BaCuSn₂ [#63]; r2SCAN; unit-cell parameter a: 4.817 Å; b: 19.54 Å; cell length c: 4.653 Å; crystallographic density D_x: 6.648 g/cm³; mean NN distance: 2.901 Å; minimum distance between any two atoms: 2.657 Å